r2SCAN+rVV10 gives Rb2AgTbCl6 (P21/c) (no spin) a volume of 29 Å³/atom.

DFT-r2SCAN predicts that the yttrium nickel oxide Y2Ni2O7 (Imma, No. 74) has a volume of 11 Å³/atom.

optB86b-vdW predicts that Nb2SiSe4Cl3 (R3, No. 146) has a volume of 25 Å³/atom.

r2SCAN+rVV10 predicts that Rb(HNO3)6(NO3) (R3, No. 146) (NSP calculation) has a volume of 12 Å³/atom.

DFT-r2SCAN predicts that Ba4Au2Sc2HfO8 (C2/m, No. 12) has a volume of 18 Å³/atom.

r2SCAN+rVV10 gives the lithium strontium copper arsenide Li3Sr4CuAs4 (P6_3/mmc, No. 194) a volume of 23 Å³/atom.

r2SCAN+rVV10 gives the copper magnesium nitride CuMg2N2 (I4/mmm, No. 139) a volume of 11 Å³/atom.

DFT-r2SCAN gives the platinum gallium silicide Pt3GaSi5 (Imm2, No. 44) a volume of 16 Å³/atom.

r2SCAN+rVV10 gives KPtGa4Ge2 (P4/mmm) a volume of 20 Å³/atom.

r2SCANh predicts that the strontium neodymium oxide Sr3Nd4O9 (C2/m, No. 12) has a volume of 17 Å³/atom.

r2SCAN+rVV10 gives Ga5AlSb5As (P3m1, No. 156) a volume of 28 Å³/atom.

r2SCAN+rVV10 predicts that Cs2Ta2Te3S3 (C2) has a volume of 33 Å³/atom.